According to GGA-PBEsol, Ge2N2O (Imm2) (+0.8% biaxial strain in the (001) plane) has a theoretical band-gap energy of 2.53 eV. At the LDA level, Mg$_2$HgSn (Fm-3m) shows a wavenumber of the lowest-lying optical phonon at the Brillouin zone centre (negative if imaginary) of 62.21 cm-1. According to HSE, LiSrP (P4/nmm) has a theoretical minimum direct band gap of 1.547 eV. At the r²SCAN level, Pb$_2$Ge$_3$C (Cm) (at the lattice parameters of Sn$_2$Ge$_3$C) shows a theoretical band-gap energy of 0.00 eV. At the r2SCAN+D3(BJ) level, Sn$_3$SeS$_5$ (R3) shows a V/N of 23.6 Å^3/atom. According to WC, macedonite (PbTiO$_3$) (-0.75% uniaxial strain parallel to [110]) (remark: doubtful: it relaxed to a cell whose proportions differ from the given one's by over 8%) has an energy relative to the unstrained structure of 0.556 meV atom⁻¹ and a σ$_{uniaxial}$ (tensile > 0) of -1.914 GPa. At the r2SCAN+SOC level, TiZr2Al (I4/mmm) shows a DOS near E$_F$ (about ±0.2 eV) of 0.894 states/eV per atom and an average Fermi velocity of 3.086 10⁵ m/s. According to HSE, MgFe$_2$O$_3$ (C2/m) (at 1.5 gigapascals) (remark: not the ground state; doubtful) has a net magnetization of 0.00 μB per atom. At the SevenNet-l3i5 (machine-learned potential) level, CaHOF (R3m) (+1.6% (0001) biaxial strain) shows a wavenumber of the lowest-lying optical phonon at the Brillouin zone centre (negative if imaginary) of 216.0 cm-1. According to rVV10, BiSb3S2Te4 (R3m) (remark: without LO-TO splitting) has an ω$_{max}$(Γ) of 205 cm-1. According to optB88-vdW, Au$_2$InSnSb$_2$ (R3m) has a DOS near E$_F$ (about ±0.2 eV) of 0.459 states/eV per atom. According to rVV10, TiZrPtS$_6$ (P3m1) has a calculated density of 4.686 g/cc, an average distance from each atom to its closest neighbor of 2.491 Å, a unit-cell parameter a of 3.592 Å, a c lattice constant of 16.70 Å and an avg. NN distance at the Ti site (6 neighbors) of 2.481 Å.